Simulation summary

Compound & Space group & Theory & Result \\
\hline
CoNi & I41/amd & r²SCAN & nearest neighbours (Co–Co) 2.45 Å; nearest neighbours (Co–Ni) 2.45 Å \\
Ca2Au9Ga3 & C222 & r²SCAN & nearest neighbours (Au–Ga) 2.67 Å; nearest neighbours (Ga–Ga) 2.67 Å; nearest neighbours (Au–Au) 2.80 Å; nearest neighbours (Ca–Au) 2.99 Å \\
LaPdCuSi2 & I-4m2 & r²SCAN & nearest neighbours (Si–Si) 2.43 Å; nearest neighbours (Cu–Si) 2.46 Å; nearest neighbours (Pd–Si) 2.46 Å; nearest neighbours (La–Si) 3.23 Å \\
C19H31ClN2O & P1 & r²SCAN+rVV10 & nearest neighbours (H–N) 1.02 Å; nearest neighbours (C–H) 1.08 Å; nearest neighbours (C–O) 1.23 Å; nearest neighbours (C–C) 1.39 Å; nearest neighbours (H–Cl) 2.08 Å \\
Pt9Si2Sb & P4/mmm & r²SCAN & nearest neighbours (Pt–Pt) 2.72 Å; nearest neighbours (Pt–Si) 2.72 Å; nearest neighbours (Pt–Sb) 2.80 Å \\
Rb2SrCaAs2 & P-4m2 & r²SCAN+rVV10 & nearest neighbours (Ca–As) 3.03 Å; nearest neighbours (Sr–As) 3.03 Å; nearest neighbours (Rb–As) 3.43 Å \\
Sr2BiRuO6 & C2/m & r²SCAN & nearest neighbours (Ru–O) 1.96 Å; nearest neighbours (Bi–O) 2.30 Å; nearest neighbours (Sr–O) 2.51 Å \\
BaPa2N4 & Fd-3m & r²SCAN & nearest neighbours (Pa–N) 2.31 Å; nearest neighbours (Ba–N) 2.66 Å \\
Nd3IrO7 & Pm & r²SCAN & nearest neighbours (Ir–O) 1.90 Å; nearest neighbours (Nd–O) 2.28 Å \\
Hf2Rh5Al & Pbam & r²SCAN & nearest neighbours (Rh–Al) 2.56 Å; nearest neighbours (Hf–Rh) 2.70 Å \\
MnCu5 & Cmmm & r²SCAN & nearest neighbours (Cu–Cu) 2.53 Å; nearest neighbours (Mn–Cu) 2.57 Å \\
Fe4Ni15Al & P4/mmm & r²SCAN & nearest neighbours (Fe–Ni) 2.46 Å; nearest neighbours (Ni–Ni) 2.48 Å; nearest neighbours (Ni–Al) 2.49 Å \\